H interstitial near the amorphous Y2O3/amorphous SiO2 interface, site in a-Y2O3 at 3.7 Å from interface no. 1, bound to 1 O in the +1 state and to 3 Y in the -1 state | HSE06 (remark: one site in one model; includes a wider rearrangement of the stack; its depth differs with its charge; this method missed its lab check) | E(+1/-1) − EV, with EV of amorphous Y2O3: 3.00 eV | trap level (+1/-1) below EC of a-Y2O3: 2.15 eV | E(+1/-1) − EV, with EV of amorphous SiO2: 4.56 eV | trap level (+1/-1) below EC of a-SiO2: 2.91 eV